Simulation summary

When monoclinic rubidium bismuth neptunium selenide Rb3Bi2NpSe6 in C2/m is calculated with r2SCAN+rVV10, the minimum neptunium–selenium bond distance d_min is 2.96 Å, the minimum bismuth–selenium bond distance d_min is 2.97 Å and the minimum rubidium–selenium bond distance d_min is 3.41 Å.
We ran r2SCAN+rVV10 on orthorhombic ZrSnSe3S in Pmn21 and found that its electric field gradient Vzz at S is 5.59 ×10²¹ V/m², its S quadrupolar asymmetry parameter ηQ is 0.16, its S quadrupolar coupling magnitude is 9.38 MHz and its frequency of the uppermost S NQR line is 4.71 MHz.